Within TASK, interstitial-type Cl defect near the boundary of a SiO₂ layer on Si₃N₄ (2.5 Å inside a-SiO₂ from interface 2, coordinated by 1 N (q = +1) or 1 Si (q = -1)) (remark: one site in one model; shallow levels aren't counted) is found to have an equilibrium trap charge state with E_F at E_v of a-Si₃N₄ of 0.00 e and an equilibrium charge state at E_F = E_C in a-Si₃N₄ of -1 e.